DFT results

- AgMnSe2 [R3m]: r²SCAN volume per atom 21.8 Å³ per atom